Simulation summary

Calculations on Cu2ZnSnSSe3 (space group P1) (uniaxial strain ∥ [001]: -0.5%) with PBEsol yield an E(ε) − E(0) of 0.132 meV/atom and a stress along the uniaxial loading direction (positive for tension) of -0.355 GPa.

Calculations on In3Ga4P3Sb4 (space group R3m) (uniaxial strain ∥ [0001]: +0.75%) with PBEsol yield an E(ε) − E(0) of 0.436 meV/atom and a stress along the uniaxial loading direction (positive for tension) of 0.749 GPa.